formula  symmetry  functional  result
Nb12WAl3  Pmmm  r2SCAN  interband ε2 (0.5 eV) 134; interband ε2 (0.75 eV) 78; interband ε2 (1 eV) 60; interband ε2 (1.25 eV) 48; interband ε2 (1.5 eV) 38; interband ε2 (2 eV) 28
Rh2IrPt  R-3m, #166  r2SCAN  interband ε2 (3 eV) 15; interband ε2 (5 eV) 4.4
Ba4Pd3Ge  Pmm2, #25  r2SCAN  interband ε2 (3 eV) 11; interband ε2 (5 eV) 4.4
La3FeBi  R3m, #160  r2SCAN+rVV10  interband ε2 (0.5 eV) 21; interband ε2 (0.75 eV) 21; interband ε2 (1 eV) 24; interband ε2 (1.25 eV) 18; interband ε2 (1.5 eV) 18; interband ε2 (2 eV) 18
PdAu2Ga3  Pmc21  r2SCAN  interband ε2 (3 eV) 13; interband ε2 (5 eV) 5.5
Y6GeBi2Te3  C2/m, #12  r2SCAN+rVV10  interband ε2 (0.5 eV) 11; interband ε2 (0.75 eV) 2.9; interband ε2 (1 eV) 2.0; interband ε2 (1.25 eV) 1.9; interband ε2 (1.5 eV) 4.5; interband ε2 (2 eV) 8.6
Hf5Fe3  P4/mmm, #123  r2SCAN  interband ε2 (0.5 eV) 41; interband ε2 (0.75 eV) 35; interband ε2 (1 eV) 34; interband ε2 (1.25 eV) 31; interband ε2 (1.5 eV) 28; interband ε2 (2 eV) 21
TbIrGe2  Immm, #71  r2SCAN  interband ε2 (0.5 eV) 47; interband ε2 (0.75 eV) 27; interband ε2 (1 eV) 24; interband ε2 (1.25 eV) 19; interband ε2 (1.5 eV) 15; interband ε2 (2 eV) 14
LaIr2Al3  Cmcm  r2SCAN  interband ε2 (0.5 eV) 46; interband ε2 (0.75 eV) 46; interband ε2 (1 eV) 45; interband ε2 (1.25 eV) 29; interband ε2 (1.5 eV) 20; interband ε2 (2 eV) 14
Ag4ZnAl7  P-3m1, #164  r2SCAN  interband ε2 (3 eV) 14; interband ε2 (5 eV) 2.5
Pd2Au2In3  Cmmm, #65  r2SCAN  interband ε2 (3 eV) 9.4; interband ε2 (5 eV) 6.0
SrIn2Ge2  P-3m1, #164  r2SCAN  interband ε2 (0.5 eV) 10; interband ε2 (0.75 eV) 3.5; interband ε2 (1 eV) 2.6; interband ε2 (1.25 eV) 6.3; interband ε2 (1.5 eV) 12; interband ε2 (2 eV) 20
Y3Sc7Ni4  C2/m  r2SCAN  interband ε2 (0.5 eV) 75; interband ε2 (0.75 eV) 41; interband ε2 (1 eV) 30; interband ε2 (1.25 eV) 26; interband ε2 (1.5 eV) 22; interband ε2 (2 eV) 17
CoIr2  P-3m1, #164  r2SCAN  interband ε2 (0.5 eV) 157; interband ε2 (0.75 eV) 125; interband ε2 (1 eV) 78; interband ε2 (1.25 eV) 58; interband ε2 (1.5 eV) 52; interband ε2 (2 eV) 27
Sr2Ag4InBi3  P-4m2, #115  r2SCAN+rVV10  interband ε2 (0.5 eV) 51; interband ε2 (0.75 eV) 25; interband ε2 (1 eV) 20; interband ε2 (1.25 eV) 16; interband ε2 (1.5 eV) 14; interband ε2 (2 eV) 13
Ba2InZrO6  Fm-3m, #225  r2SCAN  interband ε2 (3 eV) 0.05; interband ε2 (5 eV) 0.00
Y3RhIn3Sn2  P-62m, #189  r2SCAN  interband ε2 (3 eV) 20; interband ε2 (5 eV) 8.0
ZrPt2Ag  P4/mmm  r2SCAN  interband ε2 (0.5 eV) 6.8; interband ε2 (0.75 eV) 6.5; interband ε2 (1 eV) 11; interband ε2 (1.25 eV) 16; interband ε2 (1.5 eV) 16; interband ε2 (2 eV) 20
ThCoSn  P-62m, #189  r2SCAN  interband ε2 (0.5 eV) 13; interband ε2 (0.75 eV) 24; interband ε2 (1 eV) 33; interband ε2 (1.25 eV) 35; interband ε2 (1.5 eV) 31; interband ε2 (2 eV) 27
La4P2TeS  P2/m  r2SCAN+rVV10  interband ε2 (3 eV) 4.9; interband ε2 (5 eV) 8.1
Pd2In  C2/m  r2SCAN  interband ε2 (3 eV) 9.1; interband ε2 (5 eV) 6.6
HfTi4Ta3N8  R-3m, #166  r2SCAN  interband ε2 (0.5 eV) 63; interband ε2 (0.75 eV) 19; interband ε2 (1 eV) 9.1; interband ε2 (1.25 eV) 5.8; interband ε2 (1.5 eV) 4.7; interband ε2 (2 eV) 2.9
YPt3Sb  I4mm, #107  r2SCAN  interband ε2 (0.5 eV) 26; interband ε2 (0.75 eV) 31; interband ε2 (1 eV) 22; interband ε2 (1.25 eV) 24; interband ε2 (1.5 eV) 32; interband ε2 (2 eV) 20
Cu2Ag2Zn3  C2/m, #12  r2SCAN  interband ε2 (0.5 eV) 47; interband ε2 (0.75 eV) 31; interband ε2 (1 eV) 16; interband ε2 (1.25 eV) 8.6; interband ε2 (1.5 eV) 5.5; interband ε2 (2 eV) 4.9